{"compound": "Hf2Ni12P7", "space_group": "P-6", "method": "DFT-HSE06", "density of states within about 0.4 eV of the Fermi level [states/eV per atom]": 0.261}
{"compound": "Ta2NbWC2", "space_group": "P3m1", "system": "neutral Ta vacancy (site 1 of 2), 24-atom cell", "method": "DFT-r2SCAN", "density of states within about 0.4 eV of the Fermi level [states/eV per atom]": 0.357}